Simulation summary

| Crystal | System | Theory | Distance from the W atom to its nearest neighbour, O (charge 0) [Å] |
|---|---|---|---|
| monoclinic hafnium oxide | W_i | DD-RSH-CAM | 2.09 |